Compound  Space group  Case  Method  Remark  Result
isolated neutral Ca–Au atom pair  -  lowest electronic state found, relative to the separate atoms  scalar-relativistic CCSD(T)  not checked against measurements  interaction energy at a separation of 1.1 Å 102.2 eV; interaction energy at a separation of 1.2 Å 66.44 eV; interaction energy at a separation of 1.3 Å 43.43 eV; interaction energy at a separation of 1.4 Å 28.47 eV; interaction energy at a separation of 1.5 Å 18.61 eV; interaction energy at a separation of 1.6 Å 11.92 eV
strained Si(001)-2x1:H (+3.0% in-plane, negative for compression)  -  neutral Al atom on Si's site, 2.51 nm² cell  HSE06-D3(BJ)//r2SCAN+rVV10  r2SCAN+rVV10 missed its lab check; its electronic state is in doubt  segregation energy from layer 9 to layer 6, negative if favorable -0.01 eV; segregation energy from the ninth atomic layer to the top atomic layer, with that site's H gone to the gas as ½ H2 (negative if favourable) -0.33 eV
Sc-substituted wurtzite AlN (41.7% cation-site substitution)  -  stress-free, one quasi-random Al28Sc20N48 cell  HSE06 on r2SCAN+rVV10 geometries  this method missed its lab check  calculated energy gap (counting any defect levels) 4.4 eV
rutile TiO2  P42/mnm  vanadium (V, which isn't a vacancy) on Ti's site  hybrid DFT (HSE06)  a charge may not be stable; this method missed its lab check on levels  ZPL of the conduction-band-to-defect transition (initial charge state +1) 1.74 eV; relaxation energy for electron capture in charge state +1 1.37 eV; average phonon energy ⟨ħω⟩ for electron trapping at a defect of charge +1 79 meV; HR factor S, lower limit (e⁻ capture, charge state +1) 17.4; classical ΔE_b for nonradiative electron capture at charge +1 0.03 eV